Computed values

| compound | space group | case | theory | density of states within about 0.4 eV of the Fermi level [states/eV per atom] |
|---|---|---|---|---|
| cobalt monotelluride (CoTe) | P4/nmm | substitutional gold on the cobalt site (Au$_\text{Co}$), 1-in-16 replacement | MS1 | 0.727 |